Computed values

Q: What does DD-r²SCANH give for Na₅VO₄F₂ in No. 4?
A: The computed band gap E_g is 8.5 eV.

Q: What does r2SCAN meta-GGA give for RbOsO₃ in No. 166?
A: The r2SCAN saturation magnetization μ_0M_s is 0.00 T.

Task: estimate the r2SCAN meta-GGA result for LiPt₂Si in No. 139 (spin polarisation off).
Answer: E_f -0.8 eV atom⁻¹

Q: What does GGA-PBE give for Mn3Fe3Si2 in Im-3m?
A: The average volume per atom is 11 A^3/atom.

Task: estimate the r2SCAN meta-GGA result for Mn₆Ir₂N in No. 12.
Answer: average volume per atom 13 A^3/atom

Q: What does HSE06 hybrid DFT give for Ca2TiTcO6 in P21/c?
A: The computed lowest direct bandgap is 2.38 eV and the ρ is 4.73 g cm⁻³.

Q: What does r2SCAN meta-GGA give for BaCaIrH5 in P4mm?
A: The ρ is 5.59 g cm⁻³, the E_hull (compound itself excluded from the hull) is 23 meV/atom and the atomization energy per atom is 3.54 eV atom⁻¹.

Task: estimate the r2SCAN meta-GGA result for Ti₂Ga₂Al₃Ge in No. 99.
Answer: E_f -0.4 eV atom⁻¹